First-principles data

In<sub>3</sub>Al<sub>2</sub>Sb<sub>5</sub> [#8], neutral In-on-Al antisite defect (In<sub>Al</sub>) (site 1 of 2), 30-atom cell, from the pure elements
functional: DFT (PBEsol)
formation energy: 0.02 eV

CaY<sub>2</sub>Cu<sub>6</sub> [#191], neutral missing Cu atom (v<sub>Cu</sub>), 27-atom cell
functional: r2SCAN meta-GGA
mean outward shift of the defect site's first shell of neighbours: -0.033 Å
largest shift of a host atom: 0.116 Å